Computed values

Compound, Space group, Functional, Formation energy [eV per atom]
V2SrBa2O8, R-3m, DFT-r2SCAN, -3.12
Na3Mo4O13, Fmm2, DFT-r2SCAN, -2.13
Bi8Te3, R-3m, DFT-PBE, -0.11
K2MnH6, Fm-3m, DFT-PBE, -0.10